DFT results

Q: What does GGA-PBEsol give for the (100) face of α-cristobalite silicon(IV) oxide (space group No. 92) (thickness t = 5.0 Å)?
A: The mean distance to the nearest neighbour is 1.630 Å, the distance between the film's outermost nuclei is 2.119 Å and the shortest distance between two atoms is 1.616 Å.

Task: estimate the r2SCAN meta-GGA result for the (001) face of monoclinic ordered Hf$_{0.5}$Ti$_{0.5}$O$_{2}$ (space group No. 12) (thickness t = 6.5 Å).
Answer: mean distance to the nearest neighbour 1.893 Å, distance between the film's outermost nuclei 4.777 Å and shortest distance between two atoms 1.791 Å

Q: What does rVV10 give for a sheet of GeBi2Te4 (space group R-3m) (1 layer)?
A: The mean distance to the nearest neighbour is 3.080 Å, the height between the outermost atoms is 11.21 Å and the lattice constant a is 4.404 Å.

Q: What does GGA-PBEsol give for the (010) surface of W3Mo2 (space group Fmmm) (4.4 Å film)?
A: The mean distance to the nearest neighbour is 2.565 Å, the distance between the film's outermost nuclei is 2.055 Å and the shortest distance between two atoms is 2.547 Å.

Q: What does GGA-PBEsol give for the (010) surface of YScN2 (space group C2/m) (8.3 Å film)?
A: The mean distance to the nearest neighbour is 2.175 Å, the distance between the film's outermost nuclei is 6.592 Å and the shortest distance between two atoms is 2.042 Å.

Task: estimate the GGA-PBEsol result for the (110) surface of RhNiAl2 (space group P4/mmm) (8.3 Å film).
Answer: mean distance to the nearest neighbour 2.467 Å, distance between the film's outermost nuclei 6.381 Å and shortest distance between two atoms 2.392 Å

Q: What does r2SCAN+D3(BJ) give for a two-dimensional structure of monoclinic Hf$_{2}$ZrS$_{4}$Se$_{2}$ (space group No. 12) (thickness 1 layer)?
A: The mean distance to the nearest neighbour is 2.567 Å, the height between the outermost atoms is 3.168 Å, the lattice constant a is 3.687 Å and the lattice constant b is 19.13 Å.

Q: What does r2SCAN meta-GGA give for the (11$\bar{2}$0) face of trigonal InAl$_{2}$P$_{3}$ (space group No. 156) (thickness t = 8.0 Å)?
A: The mean distance to the nearest neighbour is 2.362 Å, the distance between the film's outermost nuclei is 6.762 Å and the shortest distance between two atoms is 2.306 Å.

Q: What does PBE+D3(BJ) give for a two-dimensional structure of gamma-gallium monoselenide (space group No. 160) (layer count 3)?
A: The mean distance to the nearest neighbour is 2.461 Å, the height between the outermost atoms is 20.67 Å and the mean spacing of the layers is 7.932 Å.

Task: estimate the GGA-PBEsol result for the (001) face of FeSi-type RhSn (thickness t = 10.3 Å).
Answer: mean distance to the nearest neighbour 2.641 Å, distance between the film's outermost nuclei 8.646 Å and shortest distance between two atoms 2.599 Å

Q: What does GGA-PBEsol give for the (110) surface of YVRu2 (space group P4/mmm) (8.7 Å film)?
A: The mean distance to the nearest neighbour is 2.543 Å, the distance between the film's outermost nuclei is 7.500 Å and the shortest distance between two atoms is 2.421 Å.

Q: What does PBE+D3(BJ) give for a two-dimensional structure of trigonal ordered Zr$_{0.5}$Ti$_{0.5}$Br (space group No. 156) (layer count 3)?
A: The mean distance to the nearest neighbour is 2.685 Å, the height between the outermost atoms is 24.70 Å and the mean spacing of the layers is 9.318 Å.

Q: What does GGA-PBE give for the (10$\bar{1}$0) face of hexagonal HfN (hafnium(III) nitride) (space group No. 194) (thickness t = 13.6 Å)?
A: The mean distance to the nearest neighbour is 2.241 Å, the distance between the film's outermost nuclei is 12.32 Å and the shortest distance between two atoms is 2.185 Å.

Task: estimate the DFT-LDA result for the (001) face of MnP-type nickel monogermanide (thickness t = 8.5 Å).
Answer: mean distance to the nearest neighbour 2.313 Å, distance between the film's outermost nuclei 7.405 Å and shortest distance between two atoms 2.303 Å

Task: estimate the GGA-PBE result for the (010) face of orthorhombic FeNiB$_{2}$ (space group No. 38) (thickness t = 8.7 Å).
Answer: mean distance to the nearest neighbour 1.934 Å, distance between the film's outermost nuclei 7.216 Å and shortest distance between two atoms 1.733 Å

Q: What does GGA-PBE give for the (100) surface of PdSe2 (space group Pa-3) (6.2 Å film)?
A: The mean distance to the nearest neighbour is 2.490 Å, the distance between the film's outermost nuclei is 4.836 Å and the shortest distance between two atoms is 2.461 Å.

Task: estimate the GGA-PBE result for the (100) surface of Pt2GeSi (space group Pmma) (5.0 Å film).
Answer: mean distance to the nearest neighbour 2.457 Å, distance between the film's outermost nuclei 2.601 Å and shortest distance between two atoms 2.438 Å

Task: estimate the GGA-PBEsol result for the (010) face of orthorhombic magnesium silicon nitride (space group No. 33) (thickness t = 16.2 Å).
Answer: mean distance to the nearest neighbour 1.806 Å, distance between the film's outermost nuclei 14.94 Å and shortest distance between two atoms 1.644 Å

Q: What does GGA-PBE give for the (100) surface of Ga5PAs2Sb2 (space group Imm2) (8.3 Å film)?
A: The mean distance to the nearest neighbour is 2.476 Å, the distance between the film's outermost nuclei is 7.183 Å and the shortest distance between two atoms is 2.355 Å.

Task: estimate the r2SCAN meta-GGA result for the (110) face of zinc-blende aluminum monophosphide (space group No. 216) (thickness t = 7.7 Å).
Answer: mean distance to the nearest neighbour 2.326 Å, distance between the film's outermost nuclei 6.158 Å and shortest distance between two atoms 2.313 Å

Q: What does r2SCAN meta-GGA give for the (100) face of tetragonal CaPd$_{2}$As$_{2}$ (space group No. 139) (thickness t = 4.3 Å)?
A: The mean distance to the nearest neighbour is 2.522 Å, the distance between the film's outermost nuclei is 2.561 Å and the shortest distance between two atoms is 2.440 Å.

Task: estimate the r2SCAN meta-GGA result for the (110) face of cubic RuGe (space group No. 221) (thickness t = 8.5 Å).
Answer: mean distance to the nearest neighbour 2.558 Å, distance between the film's outermost nuclei 6.506 Å and shortest distance between two atoms 2.514 Å

Task: estimate the GGA-PBEsol result for the (100) face of monoclinic ordered Hf$_{0.5}$Zr$_{0.5}$O$_{2}$ (space group No. 4) (thickness t = 5.0 Å).
Answer: mean distance to the nearest neighbour 1.998 Å, distance between the film's outermost nuclei 4.188 Å and shortest distance between two atoms 1.923 Å

Task: estimate the GGA-PBEsol result for the (0001) surface of TaGeSi (space group P3212) (4.4 Å film).
Answer: mean distance to the nearest neighbour 2.547 Å, distance between the film's outermost nuclei 2.790 Å and shortest distance between two atoms 2.494 Å